InLi2RbCl6 (R-3, no. 148); r²SCAN+rVV10 shifted to the HSE06 gap; refractive index at 589 nm (across c) 1.67; refractive index at 589 nm (along c) 1.66
Li4Dy3HoTe8 (R-3m); r²SCAN+rVV10 shifted to the HSE06 gap; refractive index at long wavelengths 2.77; electronic permittivity 7.70; refractive index at 589 nm 3.17; birefringence at long wavelengths 0.136; birefringence at 589 nm 0.270; onset of direct absorption at 1 per μm 2.79 eV